r²SCAN+rVV10 on rescaled PBEsol geometries gives adsorbed atomic N on the (111) surface of Cu in Fm-3m (unreconstructed, with the B step (close-packed, with a triangular microfacet), on the vicinal (332) surface with terraces 11.7 Å wide, one N per 7.6 Å of step, with N at the step, bonded to 1 Cu of the step's foot, 2 Cu of the step's edge and 2 Cu of the terrace) (remark: not checked against measurements) an energy relative to its best terrace site of -0.31 eV.